Formula  Space group  Case  Theory  Remark  Result
MgCd$_3$Te$_3$Se  R3m, No. 160  -  PET-OMAD-S (machine-learned potential)  -  C$_{44}$ 10.21 GPa; ν (Hill average) 0.362; aggregate compressional wave velocity V$_P$ 3.268 km/s; shear sound speed (polycrystalline) 1.520 km/s; Debye temperature from elastic constants 159.9 K
FeRhCu$_4$  Amm2, No. 38  -  DFT (PBEsol)  -  magnetic moment 0.53 μB per atom
ScCoNiB$_2$  I$\bar{4}$m2, No. 119  -  SevenNet-0 (machine-learned potential)  -  lowest zone-center optical phonon frequency (negative if imaginary) 141.1 cm⁻¹
Nb$_3$C$_2$  P4/mbm, No. 127  lattice parameters set to Nb$_3$B$_2$ values  PBEsol+DMFT  -  computed bandgap energy 0.00 eV
MoCoPt$_2$  Cmcm, No. 63  -  HSE06 hybrid DFT  -  N(E) within ~0.4 eV of E$_F$ 0.366 states/eV per atom; near-E$_F$ spin polarization 57.32 %; largest local magnetic moment (spin contribution) 2.429 μB
SrAsH  P2$_1$/m, No. 11  -  WC  -  computed bandgap energy 0.48 eV
monoclinic Cu$_2$SiS$_3$  -  -1.5% biaxial strain parallel to (001)  CHGNet 0.3.0 (machine-learned potential)  -  mean atomic volume 17.6 Å³ per atom
CuScTe$_2$  I$\bar{4}$2d, No. 122  -  r2SCAN+SOC  -  computed E$_g$ (direct) 1.269 eV
CaHg$_2$  C2/m, No. 12  -  r2SCAN-L  doubtful  mean atomic volume 25.8 Å³ per atom
PbMg$_2$ZnSeTe$_3$  Amm2, No. 38  -  LAK  -  computed E$_g$ (direct) 1.385 eV
YGaAl$_{2}$N$_{4}$  No. 111  on the lattice of InGaAl2N4  AM05  -  hole effective mass (harmonic mean over directions) 1.905 mₑ
TiPt$_2$  Cmcm, No. 63  -  DFT-LDA  doubtful: it includes the strain energy of another functional's geometry  ΔE$_f$ -0.88 eV/atom